Calculated properties

crystal  space group  method  result  measured
monoclinic AlAu11Ca  No. 12  r2SCAN  atomic volume 19 Å^3/atom  -
CaLa3Mn4O12  Pm  HSE06  magnitude of the largest Mn magnetic moment within atomic spheres 3.33 μ_B  La0.75Ca0.25MnO3 (alloy): ordered moment = 3.5 μB (for Mn, 20 K, neutron powder diffraction)
double perovskite MoZnBa2O6  -  HSE06  computed Eg 3.6 eV  -
orthorhombic InZnYS3  No. 63  HSE06  computed Eg 2.6 eV  -
monoclinic Mn3IBr7  No. 8  r2SCAN+U+rVV10  average QTAIM charge of Mn 1.37 e; average QTAIM charge of I -0.40 e; average QTAIM charge of Br -0.53 e  -
2H-AlAuO2  -  r2SCAN  C11 327 GPa; C12 104 GPa; C13 102 GPa; C33 512 GPa; C44 34.9 GPa  -
cubic GaZrRu2  No. 225  r2SCAN  ΔEf -0.6 eV atom⁻¹  -
monoclinic NpAcRb2Se4  No. 10  r2SCAN+rVV10  magnitude of the Np spin magnetic moment with spin-orbit coupling 3.64 μ_B; net spin magnetisation including spin-orbit coupling 3.88 μB per formula unit  -
Zr2AuGa  P4/mmm  r2SCAN  occupation n_4p per Ga atom 2.3; centroid of the occupied Ga 4p PDOS (EF = 0) -2.75 eV  -
TiP  P63/mmc  r2SCAN  average QTAIM charge of Ti 1.51 e; average QTAIM charge of P -1.51 e  -
rhombohedral ZnZr2C  No. 166  r2SCAN  mean Bader basin volume V_Bader of Zr 14.3 Å³; mean Bader basin volume V_Bader of Zn 23.6 Å³; mean Bader basin volume V_Bader of C 14.5 Å³  -
tetragonal YLa2Si2  No. 127  r2SCAN  unscreened Drude plasma frequency ħω_p 1.57 eV; minimum Drude plasma frequency over polarization directions 1.50 eV; lowest bulk plasmon energy 13.48 eV; absorptance averaged over the solar spectrum in the opaque limit 48 %; daylight transmittance of a 10 nm film 24 %; width of the hyperbolic region 0.00 eV  -